Ca2C3 in Pnnm by HSE06 -> calculated smallest direct gap 2.759 eV
BiGaS4 in Cmmm by PBEsol -> lowest optical phonon at the zone centre (negative if imaginary) -95.40 cm⁻¹
BSF in Amm2 by mBEEF (remark: doubtful: it includes the strain energy of another functional's geometry) -> energy of formation -1.59 eV per atom
Zn2AgZr in F-43m by MS2 -> volume 16.6 Å³ per atom
Bi2O2ClI in P4mm by r2SCAN (remark: without LO-TO splitting) -> top optical phonon 471 cm⁻¹
Ca3Sn2PbS6 in C2/m by HSE06 -> calculated band gap 0.24 eV
V2CO in R3m by PBEsol+DMFT -> largest lasting moment of a d shell in the paramagnet 0.261 μB, largest instantaneous moment of a d shell 1.786 μB, mass enhancement of the quasiparticles 1.335
OsSi4As4 in P1, in the OsSi4P4 lattice by r2SCAN -> lowest optical phonon at the zone centre (negative if imaginary) 141.3 cm⁻¹, mean electronic relative permittivity 13.85, long-wavelength refractive index (mean over directions) 3.721
GeHfN2O in Cm by PET-MAD-S 1.6+D3(BJ) (machine-learned potential) -> lowest optical phonon at the zone centre (negative if imaginary) 56.88 cm⁻¹
Al2Ga3N3P2 in R3m, in the Ga3Al2N3As2 lattice by r2SCAN -> calculated band gap 0.00 eV
PtYP2 in I-4m2 by PBEsol -> resistivity times mean free path, ρλ (mean over directions) 17.10 10⁻¹⁶ Ω m², resistivity times mean free path, ρλ (in the basal plane) 18.09 10⁻¹⁶ Ω m², resistivity times mean free path, ρλ (along c) 15.41 10⁻¹⁶ Ω m², Poisson's ratio (Hill average) 0.289, longitudinal speed of sound in a polycrystal 5.335 km/s, transverse speed of sound in a polycrystal 2.906 km/s
Heusler AlNi2Ta by PBEsol -> density of states within about 0.2 eV of the Fermi level 0.580 states/eV per atom, mean Fermi velocity 3.644 10⁵ m/s
HgCd3S3Te in Pmm2 by r2SCAN -> mean electron mass 0.08 electron masses
NaGeH3 in P21/m by SG4 -> mean electronic relative permittivity 4.731, long-wavelength refractive index (mean over directions) 2.175
Al2GaInSb4 in P3m1 by r2SCAN -> density 4.909 g/cm³, mean distance to the nearest neighbour 2.690 Å, lattice constant a 4.410 Å, lattice constant c 14.57 Å, mean distance from the Sb site to its 4 nearest neighbours 2.712 Å
TlSbF4 in C2, (001) biaxial strain, ε = +2% by HISS -> calculated band gap 5.85 eV
Mo4CoNb in Cmm2, in the NbWMo4 lattice by r2SCAN -> lowest optical phonon at the zone centre (negative if imaginary) 68.15 cm⁻¹
NbAs2 in C2/m, +1.5% biaxial strain in (001), no Poisson relaxation by optPBE-vdW -> lowest optical phonon at the zone centre (negative if imaginary) 121.8 cm⁻¹
In2Rh in Fm-3m by r2SCAN (remark: without LO-TO splitting) -> top optical phonon 164 cm⁻¹
CoYC in P4_2/mmc by PBEsol -> net moment 0.11 μB per atom
Li2YO6I in R-3 by PBEsol -> static permittivity 14.1
NiMgO2 in Pmmm by PBEsol -> transverse speed of sound in a polycrystal 4.520 km/s, elastic Debye temperature 719.7 K
ScRhBr6 in C2, in the RhAlBr6 lattice by LC-ωPBE -> calculated band gap 8.05 eV
K2RbTeH in P4/mmm by HSE06 -> volume 32.6 Å³ per atom